With r2SCAN meta-GGA, we obtain for LaMnCoGe2 (space group I-4m2) a net magnetic moment μ of 0.00 Bohr magnetons per atom.

Calculations on FeTi5(PO4)6 (space group P1) with r²SCAN+U shifted to the HSE06 gap yield a refractive index in the long-wavelength limit of 2.00, a high-frequency relative permittivity of 4.02, an index of refraction at 589 nm of 1.61, a double refraction at long wavelengths of 0.453, an optical anisotropy Δn (589 nm) of 0.629 and an energy at which direct absorption first reaches 1 per micrometre of 1.32 eV.

With r2SCAN meta-GGA, we obtain for Sc6Co5Pt (space group Cmmm) a volume of 15.9 Å3/atom.

Calculations on monoclinic ZrB12H12 (space group C2/c) with r2SCAN meta-GGA yield a volume of 9.6 Å3/atom.

With r²SCAN with spin–orbit coupling, we obtain for cubic Li5InBr8 (space group F-43m) a spin-orbit-induced spin splitting in the valence band of 0.00 meV and a conduction-band spin splitting of 0.00 meV.

With r²SCAN+rVV10, we obtain for triclinic C8H8N2O3 (space group P-1) an energy separation between the two highest valence bands of 0.00 eV.

Calculations on monoclinic Rb8I3Br4 (space group C2/m) with r²SCAN+rVV10 yield a number of electrons outside the atoms per formula unit of 0.49.

Calculations on monoclinic Mg6Se5S (space group C2/m) with r2SCAN meta-GGA yield an average QTAIM atomic volume of Mg of 6.0 Å^3, an average QTAIM atomic volume of Se of 34.5 Å^3 and an average QTAIM atomic volume of S of 31.6 Å^3.

With r2SCAN meta-GGA, we obtain for SrZnF4 (space group I41/a) a bulk elastic modulus of 66 GPa.

With r2SCAN meta-GGA, we obtain for orthorhombic Ti6GaSb (space group Amm2) a total DOS at the Fermi energy calculated with SOC of 0.67 per eV per atom.

With r2SCAN meta-GGA, we obtain for trigonal TlAl(SO4)2 (space group P-3m1) an average QTAIM charge of Tl of 0.90 e, an average QTAIM charge of Al of 2.65 e, an average QTAIM charge of S of 4.18 e and an average QTAIM charge of O of -1.49 e.

Calculations on Ti2Ru3Ga (space group P-3m1) with r2SCAN meta-GGA yield a bare plasma frequency ωpl of 3.27 eV, a Fermi velocity vF (rms) of 3.23 ×10⁵ m/s, a figure of merit ρ0λ of 16.3 ×10⁻¹⁶ Ω m², a min. plasma freq. of 2.63 eV, a maximum plasma energy ħω_p of 3.54 eV and a product of resistivity and electron mean free path along the most favourable axis of 14.1 ×10⁻¹⁶ Ω m².

With r2SCAN meta-GGA, we obtain for trigonal HfAgB (space group P-3m1) an imaginary part of the interband dielectric function at 0.5 eV of 118, an imaginary part of the interband dielectric function at 0.75 eV of 81, an imaginary part of the interband dielectric function at 1 eV of 37, an imaginary part of the interband dielectric function at 1.25 eV of 26, an imaginary part of the interband dielectric function at 1.5 eV of 27 and an imaginary part of the interband dielectric function at 2 eV of 16.

Calculations on B27 YCu with r2SCAN meta-GGA yield a number of 4d electrons per yttrium atom in filled states of 2.2, a barycentre of the filled part of the Y 4d band referenced to the Fermi energy of -1.89 eV, a number of 3d electrons per copper atom in filled states of 9.7 and a barycentre of the filled part of the Cu 3d band referenced to the Fermi energy of -3.44 eV.

With r²SCAN+U, we obtain for tetragonal AgCoAsO4 (space group I-4) an electric field gradient Vzz at As of 0.113 ×10²¹ V/m², an electric field gradient asymmetry η at the arsenic nucleus of 0.00, a size of the As NMR quadrupolar coupling CQ of 0.850 MHz, an As NQR frequency ν_NQR (highest line) of 0.425 MHz, an electric field gradient Vzz at O of 11.9 ×10²¹ V/m² and an electric field gradient asymmetry η at the oxygen nucleus of 0.49.

Calculations on monoclinic MgAlO(PO4) (space group P2_1/c) with r2SCAN meta-GGA yield an average QTAIM atomic volume of Mg of 5.1 Å^3, an average QTAIM atomic volume of Al of 3.5 Å^3, an average QTAIM atomic volume of P of 2.7 Å^3 and an average QTAIM atomic volume of O of 16.8 Å^3.

With r2SCAN meta-GGA, we obtain for tetragonal BaIn2Ga2 (space group I4/mmm) an imaginary part of the interband dielectric function at 0.5 eV of 51, an imaginary part of the interband dielectric function at 0.75 eV of 29, an imaginary part of the interband dielectric function at 1 eV of 28, an imaginary part of the interband dielectric function at 1.25 eV of 30, an imaginary part of the interband dielectric function at 1.5 eV of 27 and an imaginary part of the interband dielectric function at 2 eV of 27.

Calculations on orthorhombic LaRhGa (space group Pnma) with r2SCAN meta-GGA yield a Rh–Ga nearest-neighbor distance of 2.54 Å and a La–Rh nearest-neighbor distance of 2.93 Å.

With r²SCAN+rVV10, we obtain for Ruddlesden–Popper Cs2SnI2Cl2 an average electron effective mass of 0.36 m₀.

With r2SCAN meta-GGA, we obtain for hexagonal Sc6ZnSb2 (space group P-62m) an elastic shear modulus of 42.2 GPa, an elastic modulus of 106 GPa, a Poisson ratio (ν) of 0.26, a density of 4.67 g/cm3, a bulk modulus of 71.7 GPa and a universal elastic anisotropy index of 0.22.

With r2SCAN meta-GGA, we obtain for tetragonal BaZnAlGe2 (space group I-4m2) an absorption cross section per particle volume (C_abs/V) for a small sphere immersed in water, 400 to 700 nm of 8.9 μm²/μm³ and an absorption cross section per particle volume (C_abs/V) for a small sphere immersed in water, 700 to 1350 nm of 8.8 μm²/μm³.

Calculations on orthorhombic Ta3Rh2Pt3 (space group Immm) with r2SCAN meta-GGA yield an imaginary part of the interband dielectric function at 3 eV of 20 and an imaginary part of the interband dielectric function at 5 eV of 12.

Calculations on orthorhombic KBi(SO4)Cl2 (space group P2_12_12_1) with r2SCAN meta-GGA yield a stiffness coefficient c44 of 12.0 GPa, a stiffness coefficient c55 of 12.4 GPa and a stiffness coefficient c66 of 9.9 GPa.

Calculations on orthorhombic Sc2HfPd5 (space group Pbam) with r2SCAN meta-GGA yield an absorption cross section per particle volume (C_abs/V) for a small sphere immersed in water, 400 to 700 nm of 20 μm²/μm³ and an absorption cross section per particle volume (C_abs/V) for a small sphere immersed in water, 700 to 1350 nm of 6.6 μm²/μm³.